{"formula": "CoPdPt2", "sg": "P-1", "xc": "HSE06", "electronic density of states near the Fermi level (within about 0.4 eV) [states/eV per atom]": 0.417, "spin polarization near the Fermi level [%]": -16.20, "max. atomic spin moment ms [Bohr magnetons]": 2.479}
{"formula": "O5Pr2S2Ti2", "sg": "I4/mmm", "xc": "PBEsol", "electronic density of states near the Fermi level (within about 0.4 eV) [states/eV per atom]": 1.173, "spin polarization near the Fermi level [%]": 90.35, "max. atomic spin moment ms [Bohr magnetons]": 1.814}
{"formula": "GaMn6Si3Sn2", "sg": "Cmmm", "xc": "TM", "electronic density of states near the Fermi level (within about 0.4 eV) [states/eV per atom]": 0.787, "spin polarization near the Fermi level [%]": -51.03, "max. atomic spin moment ms [Bohr magnetons]": 1.779}
{"formula": "YScC", "sg": "P2/m", "xc": "SCAN", "electronic density of states near the Fermi level (within about 0.4 eV) [states/eV per atom]": 0.691}